1. dissociation of adsorbed SiH₃CH₃ into adsorbed SiH₂CH₃ and H on CO-precovered Ni/Si-terminated NiSi(111) (8.6 CO/nm²), slab area 1.16 × 10⁻¹⁴ cm² per cell: harmonic transition-state theory on RPBE//rev-vdW-DF2 (remark: the surface itself rearranges; the layer rearranges into a higher form than its reference, and a lower one may exist) base-10 logarithm of the per-site reverse rate constant in s⁻¹ at 300 °C and unit coverages 0.3
2. reaction Ru(Me-amd)2(CO)2* → Ru(CH3NC(CH3)NCH2)(Me-amd)(CO)2* + H* on Al-terminated RuAl(100) precovered with 14.9 Al per nm², 1.61 nm² cell, Me-amd: N,N'-dimethylacetamidinate: RPBE//rev-vdW-DF2 (remark: the surface itself rearranges; the layer is metastable; the reactant is unbound in this method, so this means little) activation energy from the adsorbed reactant 1.59 eV
3. zirconium boride in P6/mmm, Li interstitial migration: PBEsol on r2SCAN geometries (remark: not checked against measurements; may not be converged with the cell's size) formation energy of the highest transition state for Li migration, referenced to bulk Li 6.70 eV
4. gas-phase reaction Ru(C2H5)Cp(CO)2 + Si(OH)(OSiH3)3 → Ru(C2H5)(OH)(CO)2 + Si(OSiH3)3(cyclo[CHCHCHCHCH]), second reactant: a molecular model of a lone silanol; surface modeled: silica: transition-state theory with Eckart tunneling on r2SCAN-D4//ωB97X-D3(BJ) (remark: not checked against measurements; another of the model's groups binds in the highest saddle, which may lie too low) log10 k_HPL at 100 °C (k in cm³/molecule/s) -44.5, log10 k_HPL at 200 °C (k in cm³/molecule/s) -37.4, log10 k_HPL at 300 °C (k in cm³/molecule/s) -33.9, log10 k_HPL at 400 °C (k in cm³/molecule/s) -31.5
5. Si–N bond cleavage in Si(CH₃)(OH)₂-NHSiH₃ (a cluster model of SiCN) by H₂F₃⁻ in aqueous solution, 3 additional explicit water molecules, 1 M etchant, associative mechanism: ωB97M-V/SMD//B3LYP-D4 (remark: this method missed its lab check; ωB97M-V's Si-N barriers are far below those from measured etch rates) activation free energy at 25 °C (largest rise from the reactants or any earlier minimum) 51.9 kJ/mol, log10 of the reaction rate per bond in 1/s from the Eyring equation at 25 °C with 1 M etchant 3.7, log10 of the dilute-limit bimolecular TST rate constant per bond in M⁻¹ s⁻¹ at 25 °C 3.7
6. wurtzite Al₀.₆₇Sc₀.₃₃N(0001) capacitor with short-circuited W(110) electrodes, 8 cation planes thick, ordered alloy with zigzag chains of the rarer cation, bcc W strained to fit the film, abrupt single-domain model, with 2/3 N added for each outermost cation at its top interface, polarized toward the top interface: TASK on r2SCAN+rVV10 geometries (remark: not checked against measurements) electron barrier shift ΔΦ_e at the upper interface (nonstoichiometric minus stoichiometric) 0.58 eV
7. Ti2CN in I41/amd, H migration by the interstitial mechanism, no tunneling, in the slowest direction, within the (001) plane: r2SCAN+rVV10 + harmonic transition-state theory on rescaled r2SCAN geometries and vibrations (remark: not checked against measurements; most of the impurity would be trapped at vacancies, so a measured diffusivity would be lower) log10 D_0 (D_0 in m²/s, T = 400 °C) -6.4
8. tungstic oxide in P2₁/c, Cd_W: DFT (r2SCAN) nearest-neighbor Cd-O distance (charge state +4) 2.05 Å, Δr(Cd) from the lattice site, q = +4 0.20 Å, nearest-neighbor Cd-O distance (charge state +3) 2.11 Å, Δr(Cd) from the lattice site, q = +3 0.27 Å, nearest-neighbor Cd-O distance (charge state +2) 2.13 Å, Δr(Cd) from the lattice site, q = +2 0.32 Å